1. I atom transfer from adsorbed SiBrI to the Si-terminated (112) surface of tetragonal MoSi2, leaving SiBr*: optB88-vdW//rev-vdW-DF2 (remark: the same calculation in rev-vdW-DF2 missed its lab check) forward activation barrier from the adsorbed reactant 0.08 eV
2. CH2CH* fragmentation step giving CH2* + CH* on an Mo(110) slab: RPBE//rev-vdW-DF2 (remark: the barrier may be far too high, as the path may not begin at the reactant's lowest pose; only an estimate, as no saddle converged) forward activation barrier from the adsorbed reactant 0.95 eV